{"compound": "NaCu2Ga", "space_group": "R-3m", "system": "(0001) surface plane", "method": "DFT-r2SCAN", "work function Φ [eV]": 1.95}
{"compound": "Ba2Mg5Pb3", "space_group": "Ibam", "method": "DFT-r2SCAN", "magnetic moment per atom [μB/atom]": 0.00}
{"compound": "ordered BeSn0.5Ge0.5P2", "space_group": "I-4", "method": "DD-r²SCANH with spin-orbit coupling", "calculated bandgap energy [eV]": 1.63}
{"compound": "Sr3Ga2O6", "space_group": "I4/mmm", "method": "r²SCAN+U", "formation energy per atom [eV/atom]": -2.73}
{"compound": "Zr6NiGa2", "space_group": "P-62m", "system": "(11-20) surface plane", "method": "RPBE", "RPBE-calculated hydrogen adsorption energy ΔE_H* [eV]": -1.10}
{"compound": "Sm2CoC", "space_group": "Immm", "method": "DFT-r2SCAN", "shear modulus μ [GPa]": 32, "tensile modulus [GPa]": 81}
{"compound": "orthorhombic LaYO3", "space_group": "Pnma", "method": "DFT-r2SCAN", "formation energy per atom [eV/atom]": -3.76}
{"compound": "ZnSnSb2", "space_group": "I-42d", "method": "r²SCAN+rVV10", "atomic volume [Å3/atom]": 31.1}
{"compound": "wurtz-stannite AgCd2GaS4", "method": "r²SCAN+rVV10", "density [g cm⁻³]": 4.76, "energy relative to competing phases [meV per atom]": 0, "cohesive energy [eV/atom]": 3.35, "expt.": "density 4.7557 g/cm³ (orthorhombic, X-ray density)"}
{"compound": "half-Heusler ScNiBi", "system": "(110) surface plane", "method": "r²SCAN+rVV10", "electron affinity at the semilocal level [eV]": 3.65, "ionization potential (semilocal DFT) [eV]": 3.90}
{"compound": "Hg3SnO2F6", "space_group": "P-3m1", "system": "(11-22) surface plane", "method": "r²SCAN+rVV10", "electron affinity at the semilocal level [eV]": 5.86, "ionization potential (semilocal DFT) [eV]": 8.01}
{"compound": "Mg8Sc15AlO32", "space_group": "R-3m", "method": "PBE0", "magnetic moment per atom [μB/atom]": 0.00}